Simulation summary

α-cristobalite SiO2(101) slab with single (Q3) silanols at a coverage of 4.9 nm⁻², Sb atom (in C2H6OSSb; bonded to O and S, and to O of the surface) of the adsorbed product of the step O-Sb(OEt)2* + H2S → O-Sb(OEt)(SH)* + EtOH (earlier: Sb(OEt)3 binds at O-H and loses OEt as EtOH), coverage 0.61 × 10¹⁴ cm⁻² / r2SCAN ΔSCF on r2SCAN+rVV10 geometries (remark: its lab check passed, but had no case like this; its calibration, in a metal, may not carry over; the product may have lower forms; less sure, as electrons probably drifted into a level that the hole pulls down) / Sb 3d5/2 BE (vs. E_vac of the adsorbate-free surface, one-point calibration to experiment): 536.21 eV